Computed values

1. Ga4Co2Fe [#139], +2.4% (001) biaxial strain: PET-OMat-S (machine-learned potential) cell volume per atom 13.7 Å3/atom
2. Nb3MoC2N2 [P3m1]: SCAN cell volume per atom 10.6 Å3/atom
3. CdZn2BiSb [P-3m1]: PET-OMAD-S (machine-learned potential) cell volume per atom 24.3 Å3/atom
4. Mn2Sr2CP2 [#12]: r2SCAN formation energy -0.63 eV/atom
5. Sr2SH2 [#164], strained +4.5% in shear between [1-100] and [0001]: vdW-DF-cx E_strained − E_unstrained 4.297 meV atom⁻¹, shear stress τ 1.470 GPa
6. MgPb2Se3 [#71]: r2SCAN hole effective mass (harmonic mean over directions) 0.222 m_e
7. IrAg2Ni [I4/mmm]: PBEsol cell volume per atom 14.4 Å3/atom
8. NbTaLa2O8 [#5], -0.8% (100) biaxial strain: HSE06 maximum first-shell bond length around oxygen 1.936 angstrom
9. Ga2Fe5Si [#139]: SevenNet-0 (machine-learned potential) (remark: without LO-TO splitting) highest-frequency Γ mode without LO–TO splitting 329 cm-1
10. SnIrCoMg [#216], -3% (110) biaxial strain: WC magnetic moment per atom 0.04 μB/atom
11. Ti6NiAs2 [P-62m]: PBEsol density of states N(E) averaged over approximately EF ± 0.2 eV 0.794 states/eV per atom
12. BiMgRaH [#156]: PET-MAD-S 1.6 (machine-learned potential) formation energy -0.71 eV/atom
13. Pd2FeSe2 [#72], -2.4% [010] uniaxial strain: r2SCAN (remark: doubtful) cell volume per atom 16.6 Å3/atom
14. Ba2MgS3 [P-3m1]: SevenNet-0 (machine-learned potential) elastic stiffness constant C11 50.68 GPa, elastic stiffness constant C12 61.09 GPa, elastic stiffness constant C13 38.13 GPa, elastic stiffness constant C33 87.78 GPa, elastic stiffness constant C44 18.11 GPa
15. ScY2LaP4 [#74], -2.25% equibiaxial strain in (001), other strain components zero: PBEsol E_strained − E_unstrained 16.00 meV atom⁻¹, mean in-plane stress σ∥ (positive = tensile) -5.220 GPa
16. Au2SrGeS2Se2 [#18], ordered P21212 structure with 46% unlike-atom pairs: r2SCAN cell volume per atom 26.8 Å3/atom
17. Mo3ZrS2Te6 [#156]: rev-vdW-DF2 cell volume per atom 23.9 Å3/atom
18. ScTi2N [#194]: MACE-MPA-0 (machine-learned potential) Hill shear modulus 55.97 GPa, Hill-averaged Young's modulus 146.2 GPa, elastic stiffness constant C11 255.1 GPa, elastic stiffness constant C12 82.86 GPa, elastic stiffness constant C13 55.80 GPa, elastic stiffness constant C33 232.4 GPa
19. VMgSe2 [#12]: LDA magnetic moment per atom 0.00 μB/atom
20. CuNi2Pd4Co [#99]: PET-OMat-S (machine-learned potential) cell volume per atom 13.3 Å3/atom
21. Cr2Co3Sn2 [R3m]: r2SCAN (remark: doubtful: it includes the strain energy of another functional's geometry) formation energy 0.15 eV/atom
22. Pb8S3O2SeTe2 [#25]: PBEsol cell volume per atom 27.0 Å3/atom
23. Ga2PdMn [#123]: PBEsol+SOC (remark: not the ground state) density of states N(E) averaged over approximately EF ± 0.2 eV 0.445 states/eV per atom, maximum spin magnetic moment on a single atom 2.206 μ_B, largest orbital moment magnitude on any atom 0.019 μ_B
24. CdSnMg2Se4 [#12]: B3LYP calculated minimum vertical band gap 2.540 eV